DFT results

solid Zr(C8H14NO2)2(OtBu)2 (C8H14NO2 has SMILES CC1(C)COC(C(C)(C)[O-])=N1) (molecular crystal, P21/c, Z = 4 (primitive cell), ordered model of the disordered structure) was studied in rev-vdW-DF2, where its average Zr–O bond length equals 2.027 Å, its average Zr–N bond length equals 2.406 Å, its closest intermolecular C···H contact equals 2.73 Å, its shortest intermolecular H···H distance equals 2.17 Å and its closest intermolecular O···H contact equals 2.64 Å.
solid Zr(C12H26N2O2)(OiPr)2 (C12H26N2O2 has SMILES CN(CCN(C)CC(C)(C)[O-])CC(C)(C)[O-]) (molecular solid, space group: P-1, formula units per primitive cell: 2, packing: hypothetical, from the Ti analog) was studied in rev-vdW-DF2, where its average Zr–O bond length equals 2.022 Å, its average Zr–N bond length equals 2.468 Å, its shortest intermolecular H···H distance equals 2.20 Å, its closest intermolecular C···H contact equals 2.87 Å and its shortest intermolecular C···C distance equals 3.59 Å.